Calculated properties

Formula, System, Method, Remark, Energy change on going from the flat-lying to the heaped or upright form [eV]
cluster of 5 Sn atoms on Rh(111), before reaction with the surface, DFT (PBEsol), the same calculation in r2SCAN+rVV10 missed its lab check, 1.78
"SiO2(101)-supported Nb_2 (α-cristobalite phase, 2.4 –OSiMe3 and 2.4 –OH per nm² of surface)", before reaction with the surface, HSE06+D3(BJ)//r²SCAN+rVV10, the same calculation in r2SCAN+rVV10 missed its lab check; may include a change of the surface itself; an atom lies within the surface; rests on an intact structure that is metastable against reacting with the surface; the flat form isn't level, 0.17